Q: What does r2SCAN shifted to the HSE06 gap give for Ag3RuF6 (P21/c)?
A: The index of refraction along b at a wavelength of 589 nm is 1.85, the n at 589 nm along the indicatrix axis 5° from the crystallographic c axis is 1.87 and the n(589 nm) nearly ⊥ bc is 1.89.